crystal  symmetry  case  theory  remark  result
MgNi2Al  P4/mmm  -  HISS  -  Debye temperature derived from elastic moduli 455.9 K
ZnCu  P-6m2  -  HSE03  -  density of electronic states g(E) within roughly 0.2 eV on either side of the Fermi level 0.264 states/eV per atom; avg. Fermi velocity vF 11.93 10⁵ m/s
CuAgZnGeS4  I-4  -  hybrid DFT (HSE06)  -  lowest optical-branch frequency at the BZ center (negative for an imaginary mode) 61.36 1/cm
rhombohedral Al₂In₅P₄As₃  R3m  (0001) in-plane biaxial strain of +2.4%, no out-of-plane cell relaxation  PET-OMAD-S+D3(BJ) (machine-learned potential)  -  E(ε) − E(0) 13.25 meV per atom; mean in-plane normal stress in the tension-positive convention 3.490 GPa
cubic IrScMgGe  F4̄3m  -  DFT (r2SCAN)  -  V/N 16.0 Å³ per atom
triclinic Zn₃MgCd₂Te₆  P1  -  DFT-PBEsol  -  mean interatomic distance between magnesium and its 4 nearest neighbouring atoms 2.767 Å
CaLa2Zn  P4/mmm  +1.6% biaxial strain in the (100) plane  MS-PBEl  -  theoretical energy band gap 0.00 eV
PbAl2Si2O8  P-3  -  DFT-PBEsol  -  c33 136.0 GPa; c44 31.73 GPa; Voigt-Reuss-Hill Poisson ratio ν_VRH 0.324; polycrystalline longitudinal sound velocity 6.088 km s⁻¹; shear sound speed (polycrystalline) 3.109 km s⁻¹; Debye temperature derived from elastic moduli 431.8 K
orthorhombic CaBa  Pmmn  -  rev-vdW-DF2  -  density of electronic states g(E) within roughly 0.2 eV on either side of the Fermi level 1.325 states/eV per atom; avg. Fermi velocity vF 2.286 10⁵ m/s
tetragonal NiAuBaAs₂  I4̄m2  -  AM05  -  V/N 20.8 Å³ per atom
orthorhombic ZnAlLa₂  Cmmm  -  hybrid DFT (HSE06)  -  V/N 27.4 Å³ per atom
rhombohedral BiY₂Te  R3̄m  -  WC  -  density of electronic states g(E) within roughly 0.2 eV on either side of the Fermi level 0.425 states/eV per atom; avg. Fermi velocity vF 6.267 10⁵ m/s
tetragonal Zn₄LuMg₂  I4/mmm  -  DFT-PBEsol  -  V/N 17.4 Å³ per atom
stannite SnCdCu₂Te₄  -  under uniaxial strain of +1.6% in the [001] direction, other dimensions fixed  DFT (r2SCAN)  doubtful: the gap is so narrow that the bands may be crossed or inverted  theoretical direct gap Eg,dir 0.098 eV
rhombohedral NaSbSe₂  R3̄m  -  PET-OMat-S+D3(BJ) (machine-learned potential)  -  κl,avg (300 K) 1.711 W m-1 K-1; in-plane (⊥ c) lattice thermal conductivity at 300 K 1.952 W m-1 K-1; c-axis phonon thermal conductivity κph at T = 300 K 1.228 W m-1 K-1; isotopically pure lattice thermal conductivity κ_pure at 300 K, averaged over x, y and z 1.718 W m-1 K-1
trigonal ZnCdO₂  P3m1  -  DFT (r2SCAN)  -  a-axis lattice constant 3.386 Å; cell length c 16.83 Å; mass density 6.253 g/cm^3; mean nearest-neighbour distance 2.043 Å